First-principles data

Crystal & Case & Method & Remark & Result \\
\hline
clean Ru(0001) surface & reaction [C3H8N]* + HfCl4 → Cl* + [C3H8N]HfCl3* at a full inhibitor layer of trimethylamine (bound by NMe3 → C3H8N* + ½ H2; 3.2 per nm²), 1.57 nm² cell & optB88-vdW//r2SCAN+rVV10 & not checked against measurements & reaction energy with the products still adsorbed, referenced to the separated reactants -0.96 eV \\
the reaction Al(CH3)2Cl2* + RuCl3* → Ru(CH3)Cl3* + Al(CH3)Cl2* on Al-terminated RuAl(100) & - & rev-vdW-DF2 & this method puts whole depositions too far uphill; a bond is so stretched that an adsorbate may be little more than its pieces & energy change of the surface reaction, each species adsorbed on its own -0.42 eV \\
the reaction MoO2* → MoO* + O* on Si-terminated Mo3Si(110) & - & optB88-vdW//rev-vdW-DF2 & this method puts whole depositions too far uphill & energy change of the surface reaction, each species adsorbed on its own 0.82 eV \\
amorphous Ta2O5 with 4.7 OH per nm² & reaction O-H* + HfI4 → O-HfI3* + HI, 1.27 nm² cell & HSE06-D3(BJ)//r2SCAN+rVV10 & not checked against measurements; one patch of a glass that a learned potential made; the slab has a lower form & reaction energy with the products still adsorbed, referenced to the separated reactants -2.75 eV; overall reaction energy, separated reactants to separated products -2.10 eV; desorption energy E$_{des}$ of the gas-phase product 0.66 eV \\
amorphous SiO$_{2}$ with 4.1×10¹⁴ OH/cm² & reaction [C2H3O2]* + AlMe3 → Me* + [C2H3O2]AlMe2 (AlMe3 = trimethylaluminium) at a full inhibitor layer of acetic acid (bound by AcOH + OH* → C2H3O2* + H2O; 3.4 per nm²), 1.45 nm² cell & optB88-vdW//r2SCAN+rVV10 & not checked against measurements; one patch of a glass that a learned potential made; the slab has a lower form & reaction energy with the products still adsorbed, referenced to the separated reactants -2.04 eV; overall reaction energy, separated reactants to separated products -1.10 eV \\
Ti(NH$_{3}$)Cl* → Ti(NH$_{3}$)* + Cl* on N/Ti-terminated TiN(100) & - & r2SCAN+rVV10//rev-vdW-DF2 & this method puts whole depositions too far uphill & energy change of the surface reaction, each species adsorbed on its own 1.32 eV \\
Si(111), with one F on each top Si atom & etch step (*Si)3SiF + FNO(g) → (*Si)2SiF2 + *Si(NO) (FNO breaking the Si-Si back bond), 1.15 nm² cell & RPBE//r2SCAN+rVV10 & not checked against measurements; other bonds change too & product energy with respect to the separated reactants -1.41 eV \\
dissociation of Si(CH$_{3}$)$_{2}$(OC(CH$_{3}$)(CHC(CH$_{3}$)(O)))* into Si(CH$_{3}$)(OC(CH$_{3}$)(CHC(CH$_{3}$)(O)))* and CH$_{3}$* on Ni(111) & - & rev-vdW-DF2 & not checked against measurements & energy change of the surface reaction, each species adsorbed on its own -0.18 eV \\
clean W(110) surface & reaction [C4H10O3P]H* + MoCl5 → [C4H10O3P]MoCl4* + HCl at a full inhibitor layer of butylphosphonic acid (bound by BuPO3H2 → PC4H10O3* + ½ H2; 5.4 per nm²), 1.48 nm² cell & optB88-vdW//r2SCAN+rVV10 & not checked against measurements & overall reaction energy, separated reactants to separated products 0.53 eV \\
reaction Cu(C2H5)* + H* → Cu* + C2H6* on Al-terminated θ-CuAl2(001) & - & r2SCAN+rVV10//rev-vdW-DF2 & this method puts whole depositions too far uphill; the surface itself rearranges & energy change of the surface reaction, each species adsorbed on its own -0.56 eV \\
the reaction Rh(cod)(Cp)* + O* → Rh(cod)* + cyclo[CH(O)CHCHCHCH]* on Rh(111) & cod: 1,5-cyclooctadiene & optB88-vdW//rev-vdW-DF2 & this method puts whole depositions too far uphill & energy change of the surface reaction, each species adsorbed on its own -1.13 eV \\
surface reaction *BF → *B + *F on the Mo(321) surface already carrying 23.4 boron atoms per nm² & 1.11 nm² cell & r2SCAN+rVV10//rev-vdW-DF2 & not checked against measurements; the surface itself rearranges; the layer rearranges into a lower form than its reference; the layer has a lower arrangement that the search missed & energy change of the surface reaction, each species adsorbed on its own 0.61 eV \\
Cl* + SiH$_{4}$* → HCl* + SiH$_{3}$* on Si-terminated tetragonal MoSi$_{2}$(112) & - & optB88-vdW//rev-vdW-DF2 & not checked against measurements & energy change of the surface reaction, each species adsorbed on its own 0.73 eV \\
the reaction Al(CH3CH(CH2)CH3)2(acac)* → Al(CH3CH(CH2)CH3)2* + acac* on Al/Ni-terminated NiAl(110) & acac: acetylacetonate & r2SCAN+rVV10//rev-vdW-DF2 & this method puts whole depositions too far uphill & energy change of the surface reaction, each species adsorbed on its own 0.52 eV \\
Si$_{28}$B$_{24}$N$_{54}$C$_{8}$H$_{10}$ model of amorphous SiBCN with 8 at.% hydrogen & reaction B-N + H2O → B-OH + H-N of one molecule with one B-N bond, lowest found in a search over such bonds & rev-vdW-DF2 on r2SCAN+rVV10 geometries & the same calculation in r2SCAN+rVV10 missed its lab check on reaction energies; the glass is a bond-switching model; this glass's gap and easiest reactions may be those of defects & reaction energy relative to the gas-phase molecule and the pristine glass (negative = exothermic) -2.18 eV \\
otherwise H-covered 4H-SiC(0001) & reaction SiCl2(g) → SiCl2* (addition to dangling bonds; the Si atom bridges the two sites) at two neighbouring top atoms (bare Si and bare Si), 0.98 nm² cell & ωB97M-V//r2SCAN+rVV10 & not checked against measurements; its electronic state is in doubt & E$_{rxn}$ (product vs. separated reactants) -3.03 eV \\
the reaction AlI* → Al* + I* on Cu(111) & - & r2SCAN+rVV10//rev-vdW-DF2 & this method puts whole depositions too far uphill & energy change of the surface reaction, each species adsorbed on its own 0.15 eV \\
6-fold site of α-AlF$_{3}$(01$\bar{1}$2) & ligand transfer F* + Hacac → acac* + HF, which hands acac to a top Al atom (originally bonded to 6 F), 1.92 nm² cell & HSE06-D3(BJ)//r2SCAN+rVV10 & not checked against measurements; the product has a lower form & overall reaction energy, separated reactants to separated products -0.70 eV; desorption energy of the product molecule 1.45 eV \\
bare Co(0001) & reaction Ru(tmm)(CO)3 → Ru(tmm)(CO)2* + CO* (Ru(tmm)(CO)3 = tricarbonyl(trimethylenemethane)ruthenium) at a full inhibitor layer of acetic acid (bound by AcOH → C2H3O2* + ½ H2; 6.8 per nm²), less one molecule per cell,, 1.47 nm² cell & rev-vdW-DF2//r2SCAN+rVV10 & not checked against measurements; a spectator ligand has slipped on or left its metal; other bonds change too; the inhibitors move aside, over an unknown barrier & reaction energy with the products still adsorbed, referenced to the separated reactants 0.85 eV \\
reaction MoCpN* → MoN* + (Cp)* on Mo/N-terminated β-Mo2N(001) & - & rev-vdW-DF2 & this method puts whole depositions too far uphill & energy change of the surface reaction, each species adsorbed on its own 0.62 eV \\
surface reaction Al(CH$_{3}$)$_{2}$(ads) + TaF$_{5}$(ads) → Al(CH$_{3}$)$_{2}$F(ads) + TaF$_{4}$(ads) on Al-terminated Al$_{3}$Ta(110) & - & RPBE//rev-vdW-DF2 & this method puts whole depositions too far uphill & energy change of the surface reaction, each species adsorbed on its own -0.82 eV \\
the reaction Si3H8* → SiH3SiHSiH3* + H* on Co/Si-terminated CoSi(100) & - & RPBE//rev-vdW-DF2 & not checked against measurements; an adsorbate has partly split & energy change of the surface reaction, each species adsorbed on its own -0.38 eV \\
otherwise clean AlN(10$\bar{1}$0) surface & reaction NH2* → NH* + H* (decomposition of an adsorbed fragment; the group's H moves to a surface N atom that is three or more bonds from its site, and its N atom bonds to a surface Al atom that is two bonds from its site) at two bonded surface atoms (Al-NH2 and N-H), 1.23 nm² cell & ωB97M-V//r2SCAN+rVV10 & not checked against measurements; the initial surface has a lower form & energy of reaction 0.50 eV \\
hydrogenated amorphous Si network (H$_{12}$Si$_{108}$) in which 10% of the atoms are H & reaction Si-H + H2O → Si-OH + H2 of one molecule with one Si-H bond, at one 1.5 Å bond picked for a low product, with the attacked Si bonded to 1 H and 3 Si, and the leaving H to 1 Si & rev-vdW-DF2 on r2SCAN+rVV10 geometries & the same calculation in r2SCAN+rVV10 missed its lab check on reaction energies; a learned potential made the glass; some cells of the glass have a lower form & reaction energy ΔE (from the isolated molecule and bare glass, byproduct released as gas, negative if favorable) -0.67 eV \\
amorphous HfO2 with 6.7 OH per nm² & reaction O-H* + Ru(dmpd)2 → O-Ru(dmpd)* + Hdmpd (Ru(dmpd)2 = bis(2,4-dimethylpentadienyl)ruthenium), 1.19 nm² cell & HSE06-D3(BJ)//r2SCAN+rVV10 & not checked against measurements; one patch of a glass that a learned potential made & reaction energy with the products still adsorbed, referenced to the separated reactants -0.42 eV; overall reaction energy, separated reactants to separated products 0.12 eV; desorption energy E$_{des}$ of the gas-phase product 0.55 eV \\
SiF$_{2}$I_ad → SiFI_ad + F_ad on RhSi(011) (MnP-type, Si-terminated, axes b < a < c) & - & RPBE//rev-vdW-DF2 & not checked against measurements & energy change of the surface reaction, each species adsorbed on its own -0.45 eV \\
hydrogen loss from adsorbed CH$_{3}$OH (CH$_{3}$OH* → CH$_{2}$OH* + H*) on the Ni/Si-terminated NiSi(010) slab with bulk axes b < a < c & - & r2SCAN+rVV10//rev-vdW-DF2 & not checked against measurements & energy change of the surface reaction, each species adsorbed on its own -0.63 eV \\
reaction Ti(CH3C(CH2)CH3)(N(CH3)2)2Cl* → Ti(N(CH3)2)2Cl* + CH3C(CH2)CH3* on Al-terminated Al3Ti(110) & - & RPBE//rev-vdW-DF2 & this method puts whole depositions too far uphill & energy change of the surface reaction, each species adsorbed on its own -1.07 eV \\
AlFI$_{2}$* dissociation to AlI$_{2}$* + F* on the (110) face of the γ phase of TiAl, Al-terminated & - & RPBE//rev-vdW-DF2 & this method puts whole depositions too far uphill & energy change of the surface reaction, each species adsorbed on its own 0.32 eV \\
the reaction PtF6* + SiH3* → PtF5* + SiH3F* on Si-terminated PtSi(011) (axes b < a < c) & - & r2SCAN+rVV10//rev-vdW-DF2 & this method puts whole depositions too far uphill & energy change of the surface reaction, each species adsorbed on its own -0.98 eV \\
the reaction Al(CH3)Cl2* → Al(CH3)Cl* + Cl* on Al/Rh-terminated RhAl(110) & - & rev-vdW-DF2 & this method puts whole depositions too far uphill & energy change of the surface reaction, each species adsorbed on its own -0.07 eV \\
loss of one H atom from adsorbed W(CH$_{3}$)$_{2}$ to the surface, forming W(CH$_{2}$)(CH$_{3}$)* and H*, on Si-terminated WSi$_{2}$(112) in the tetragonal phase & - & rev-vdW-DF2 & this method puts whole depositions too far uphill & energy change of the surface reaction, each species adsorbed on its own -0.29 eV \\